{"formula": "one Ir atom on unsupported monolayer h-BN with one missing B atom", "xc": "HSE06+rVV10 on r2SCAN+rVV10 geometries", "remark": "not checked against measurements; leaving the opening costs more", "energy barrier for passing through the monolayer from the landing site [eV]": 2.30}
{"formula": "scandium-doped o-HfO2 (Pbcn), dopant content 6.25% of cation sites, compensating oxygen-vacancy content 1.56% of oxygen sites", "case": "ε_xx = ε_yy = -3% referred to the polar phase's (001) plane, this phase's own lowest-energy orientation, one SQS realization, Hf30Sc2O63", "xc": "LDA", "remark": "not checked against measurements", "total energy relative to the ferroelectric orthorhombic (Pca2_1) film [meV per formula unit]": 73.8}
{"formula": "Al", "sg": "Fm-3m", "case": "Zr on Al's site", "xc": "PBEsol", "remark": "this method missed its lab check", "relaxation volume [Å3]": 7.4, "dE_f/dε for biaxial strain in the (111) plane, tension positive [meV/%]": -42, "formation energy change per unit tensile strain under [100] uniaxial stress [meV/%]": -11}
{"formula": "overlayer of C atoms on the mixed Si/Ti termination of C54-type TiSi2(131) (axes chosen so that a < b < c)", "case": "1.11 nm² surface supercell", "xc": "rev-vdW-DF2", "remark": "the surface itself rearranges; lies above a mixture of thinner and denser layers in rev-vdW-DF2", "work function at an adsorbate density of 3.6 nm⁻² [eV]": 4.61, "mean Bader partial charge summed over each adsorbate, at 3.6 adsorbates per square nanometer [e]": -2.22}
{"formula": "Ti(HI)NI on the N/Ti-terminated (100) surface of TiN", "xc": "rev-vdW-DF2", "remark": "this method missed its lab check", "formation energy taking Ti(s), HI(g), NH3(g) and H2(g) as the reference states [eV]": -2.57}
{"formula": "gaseous FeI2(CO)⁺", "case": "quartet, rearranged, cation of: carbonyldiiodoiron", "xc": "ωB97M-V//ωB97X-D3(BJ)", "remark": "spin-contaminated", "electronic energy of the sextet state with respect to the quartet state [eV]": 0.16}
{"formula": "pristine wurtzite ZnO(10-10)", "case": "reaction Zn(OCH3)* + CH3OH(g) → Zn(OCH3)2* + H* (on O) at a top Zn atom (originally bonded to 3 O), surface unit cell of 1.34 nm²", "xc": "rev-vdW-DF2//r2SCAN+rVV10", "remark": "not checked against measurements; a state may be metastable", "ΔE_uptake of the ligand [eV]": -1.36}
{"formula": "regular network Zr-O bond near the interface of a-SiO2 with an a-ZrO2 overlayer", "case": "2.1 Å into the amorphous ZrO2 from interface 1, total charge 0, reaction: Zr-O + H2O → Zr-OH + H-O", "xc": "r2SCAN", "remark": "one path at one site in one model; the bonds that change differ from those named; an end point may not be fully relaxed; may include a change elsewhere in the stack; more than one step, with one saddle converged; the path dips below its end; only H's modes are counted, with one too many at the saddle; not checked against measurements", "ΔE_ZPE‡ (forward, H) [eV]": -0.008, "ZPE correction to the forward barrier (D) [eV]": -0.006, "ΔZPE of the reverse barrier with hydrogen [eV]": 0.003, "ΔZPE of the reverse barrier with deuterium [eV]": 0.002, "ZPE correction to ΔE_rxn with ordinary hydrogen (protium) [eV]": -0.010, "change in reaction energy due to zero-point energy, deuterated [eV]": -0.007}
{"formula": "Pb2ZrTiO6", "sg": "R3m", "case": "interstitial Ta", "xc": "HSE06", "remark": "a lower state may be missing; the guest may have taken a host atom's site; an unsure finite-size correction; this method missed its lab check on levels", "full width at half maximum of the emission band at 300 K for hole capture at charge +4 [eV]": 0.49}
{"formula": "freestanding (010)-oriented ZrO2 thin film 4 cation layers thick, cut from the ferroelectric orthorhombic Pca2_1 phase", "case": "c-axis polarization, 2 H2O added to each side of the slab, in-plane cell area 27 Å²", "xc": "PBEsol on r2SCAN+rVV10 geometries", "remark": "not checked against measurements; it may have no barrier to the lower form; only metastable", "ΔE vs. bulk m-phase (P21/c) and free H2O at 0 K [meV per cation]": -21.6}
{"formula": "NH2N* dissociation to NH2* + N* at the (10-11) surface of ruthenium", "xc": "rev-vdW-DF2", "N–N distance at the transition state (breaking bond) [Å]": 1.90, "rigid-slab imaginary frequency at the first-order saddle point, given as a positive number [cm⁻¹]": 437, "net charge on the adsorbate at the saddle point (Bader partitioning) [e]": -0.73, "E_ZPE(TS) − E_ZPE(IS) [eV]": -0.05}
{"formula": "clean copper (111) surface", "case": "reaction Hf(NEtMe)4 → Hf(NEtMe)3* + NEtMe* (Hf(NEtMe)4 = tetrakis(ethylmethylamido)hafnium) at a full inhibitor layer of ethanol (bound by EtOH → C2H5O* + ½ H2; 4.7 per nm²), less one molecule per cell,, 1.48 nm² surface unit cell", "xc": "r2SCAN+rVV10", "remark": "not checked against measurements; a product has no bond to the surface, and might desorb; includes a rearrangement of the surface; the inhibitors move aside, over an unknown barrier", "reaction energy to the adsorbed products, relative to the separated reactants [eV]": -1.20}
{"formula": "the reaction CH2NH2* → CH2NH* + H* on Ni(111)", "xc": "rev-vdW-DF2", "remark": "not checked against measurements", "energy change of the surface reaction, each species adsorbed on its own [eV]": 0.00}
{"formula": "gaseous In(OiPr)3", "case": "name: triisopropoxoindium", "xc": "r2SCAN-D4//ωB97X-D3(BJ)", "remark": "not checked against measurements", "vertical ionization energy [eV]": 8.49, "adiabatic IP [eV]": 8.25, "adiabatic electron affinity [eV]": 1.50, "VDE (anion) [eV]": 2.33}
{"formula": "Zn-doped Mo(100) (one substitutional dopant, site 1.4 Å below the surface)", "xc": "r2SCAN+rVV10 on rescaled rev-vdW-DF2 geometries", "remark": "the same calculation in rev-vdW-DF2 missed its lab check on pure metals", "substitution energy of Zn for Mo relative to bulk Zn and bulk Mo [eV]": 0.99, "energy change on moving the impurity to this site from an equivalent site 4.6 Å below the surface [eV]": 0.11}
{"formula": "HfSiO4", "sg": "I41/amd", "case": "P on Si's site, charge 0, spin 1/2, about C2 symmetry, nucleus: Hf with 8 O at 2.11 to 2.30 Å, 3.01 Å from the atom with the most spin, mean of 2 alike", "xc": "HSE06", "remark": "this charge is never the stable one; the isotropic part lacks core polarization", "smallest-magnitude principal value of the ¹⁷⁷Hf hyperfine tensor [MHz]": -2.57, "¹⁷⁷Hf HFC principal value A_ii (second largest in magnitude) [MHz]": -3.85, "principal component of A(¹⁷⁷Hf) with the largest absolute value [MHz]": -4.01}